Simulation summary

formula, space group, case, theory, remark, result
wurtzite GaN, -, "Ta in an interstitial position, total spin moment of 1 μB in the +4 charge state and 0 μB in the +3 charge state, with a metastable structure in the +3 charge state", DFT-r2SCAN, the same atoms are lower as another defect; this method missed its lab check, E(+4/+3) - E_VBM 0.65 eV; E_CBM - E(+4/+3) 1.71 eV
HfO2, P42/nmc, Ni on Hf's site, DD-RSH-CAM, less sure for a partly filled d or f shell; this method missed its lab check, E(+5/+3) - E_VBM 1.92 eV; E_CBM - E(+5/+3) 5.43 eV; E(+3/−1) - E_VBM 2.19 eV; E_CBM - E(+3/−1) 5.16 eV; E(−1/−2) - E_VBM 2.23 eV; E_CBM - E(−1/−2) 5.12 eV
4H-CSi, -, "B at the Si position next to vanadium at the Si position, ground-state configuration in each charge state", DFT-HSE06, not checked against measurements, E(0/−1) - E_VBM 1.52 eV; pressure derivative of the (0/-1) level position above the valence-band maximum 13 meV/GPa; pressure coefficient of EC − ε(0/-1) -11 meV/GPa
1T-HfS2, -, Co in an interstitial position, DFT-HSE06, a lower state may be missing; less sure for a partly filled d or f shell; this method missed its lab check, E(+2/+1) - E_VBM 0.97 eV; E_CBM - E(+2/+1) 0.89 eV